DFT results

| crystal | space group | system | functional | remark | result |
|---|---|---|---|---|---|
| rutile GeO2 | P42/mnm | Y on Ge's site, in its lowest form at each charge | DD-r2SCAN | not checked against measurements | relaxation volume for q = +1, EF at the VBM 17.3 Å³; defect relaxation volume in charge state +1 at EF = E_CBM 25.6 Å³ |
| m-phase HfO₂ (P21/c) containing lanthanum at 6.25% and niobium at 6.25% of all cations | - | in-plane lattice fixed to the polar phase's (001) plane at -2% biaxial strain, most stable orientation of this phase, one Hf₂₈La₂Nb₂O₆₄ special quasirandom structure | DFT-PBEsol | not checked against measurements | min(apc, bpc, cpc) 4.955 Å; bpc (apc ≤ bpc ≤ cpc) 5.147 Å; long-axis lattice parameter of the pseudocubic cell 5.392 Å |
| gas-phase oxidative addition RhCp + CH3CH2I → Rh(C2H5)CpI | - | - | collision theory for hard spheres 5 Å across | not checked against measurements; no saddle was found, and the real rate may be far lower; needs a change of spin, so may be far slower; may be far slower at low pressure; backside and radical paths weren't searched | singlet-channel upper bound on log₁₀[k∞(100 °C)/(cm³ molecule⁻¹ s⁻¹)] -9.6; singlet-channel upper bound on log₁₀[k∞(200 °C)/(cm³ molecule⁻¹ s⁻¹)] -9.6; singlet-channel upper bound on log₁₀[k∞(300 °C)/(cm³ molecule⁻¹ s⁻¹)] -9.5; singlet-channel upper bound on log₁₀[k∞(400 °C)/(cm³ molecule⁻¹ s⁻¹)] -9.5 |
| bare Mo(110) slab | - | C atom (in C6H5S; bonded to H and 2 C, and to 2 Mo of the surface) of reacted PhSH (split into C6H5S (on Mo) and H (on Mo)), surface coverage 0.89 nm⁻² | PBEsol ΔSCF on r2SCAN+rVV10 geometries | its lab check passed, but had no case like this; other products may be lower | C 1s XPS peak position on a Fermi-referenced binding-energy scale calibrated with one measured line 284.65 eV |
| bare TiN(100) | - | surface Ti atom (bonded to 5 N, and to O of the adsorbate; 0.1 Å below the adsorbate-free surface's top heavy atom) beside intact adsorbed SiMe3(OMe), coverage 0.86 per nm² | r2SCAN ΔSCF on r2SCAN+rVV10 geometries | its lab check passed, but had no case like this | ΔEB(Ti 2p3/2) relative to the substrate line 0.18 eV; initial-state Ti 2p3/2 chemical shift referenced to the substrate signal 0.30 eV; final-state (screening) contribution to the Ti 2p3/2 binding energy shift from the substrate line -0.12 eV |
| the gas-phase dissociative electron attachment e⁻ + CF3C≡CH → CF3 + C2H⁻ | - | parent molecule: 3,3,3-trifluoropropyne | r2SCAN-D4//ωB97X-D3(BJ) | not checked against measurements | thermodynamic energy threshold E_thr at 0 K 2.23 eV |
| Si–O bond scission in Si(OH)F₂-OSi(OH)₃, a molecular model of SiO₂, via acidic hydrolysis with H₃O⁺ in water | - | associative pathway, 3 additional explicit waters, etchant concentration 1 mol/L | ωB97M-V/SMD//B3LYP-D4 | this method missed its lab check; probably too high, as the hydronium must stay beside the bond | free energy of the pre-reaction complex with respect to the isolated reactants at 25 °C 25.5 kJ/mol; ΔG_TS1 relative to the sum of the isolated reactants (Si–O bond making, T = 25 °C) 54.5 kJ/mol; free energy of intermediate 1 (adduct) at 25 °C with respect to the separated reactants 47.8 kJ/mol; G_rel of the 2nd TS (H transfer, 25 °C, reference: reactants at infinite separation) 74.2 kJ/mol; G_rel of intermediate 2 (adduct, 25 °C, reference: reactants at infinite separation) 71.5 kJ/mol; free energy of the third activated complex (H transfer) relative to the sum of the individual reactant free energies at 25 °C 74.3 kJ/mol |
| β-trisilicon tetranitride | - | Auᵢ, charge -1, atom: N with 3 Si at 1.72 to 1.77 Å, 4.4 Å from the defect | PBEsol ΔSCF on r2SCAN geometries | such values missed their lab check | nitrogen 1s core-electron binding energy minus its value at the same site in the defect-free lattice -0.55 eV; ΔEB(N 1s) relative to the perfect-crystal N site average -0.84 eV |
| the reaction Ru(CH2CHCH2)* + H* → Ru* + CH3CHCH2* on Ru(0001) | - | - | optB88-vdW//rev-vdW-DF2 | the same calculation in rev-vdW-DF2 missed its lab check; the saddle is only one stage's, and another may be higher; DFT didn't follow the whole path | barrier height from the separately adsorbed reactants 1.15 eV |
| amorphous SiO₂ with 4.1 F atoms/nm² | - | C atom (in C3H6O; bonded to 3 H and C; C-C 1.51 Å) of reacted acetone (inserted into a surface Si-O bond), surface coverage 0.69 nm⁻² | r2SCAN ΔSCF on r2SCAN+rVV10 geometries | its lab check passed, but had no case like this; one small patch, and a learned potential made the glass; the surface is metastable, as it has a lower form; other products may be lower | C 1s core ionization energy (relative to the vacuum level of the surface with no adsorbate, calibrated using one experimental peak) 290.45 eV |
| H-terminated Si₀.₇₅Ge₀.₂₅(001)-(2×1) apart from the reaction site, pseudomorphically strained to Si (−1.0%) | - | reaction SiH2Cl2(g) → SiH2Cl* + Cl* (dissociative adsorption) at the two atoms of one dimer (bare Ge and bare Ge), 2.36 nm² surface cell | r2SCAN+rVV10 | this method missed its lab check on barriers; one random arrangement of the alloy | energy barrier measured from the adsorbed state 0.32 eV; TS energy vs. separated reactants -0.09 eV; reverse barrier 1.55 eV; overall energy barrier (largest rise from any state to a later one) 0.32 eV |
| Si (elemental silicon) | - | vanadium in an interstitial position, charge +1, spin 2, about D2d symmetry, nucleus: V with 10 Si at 2.47 to 2.75 Å, part of the defect and with the most spin | r2SCAN on HSE06 geometries | not checked against measurements; the ground state is unsure | CQ(⁵¹V) -3.53 MHz |